| Compound | Functional | Remark | Reaction energy with each species adsorbed separately [eV] |
|---|---|---|---|
| surface step Al(CH3)2* + RhF6* → Al(CH3)2F* + RhF5* on the Al/Rh-terminated (110) face of RhAl | r²SCAN+rVV10//rev-vdW-DF2 | this method puts whole depositions too far uphill | -4.37 |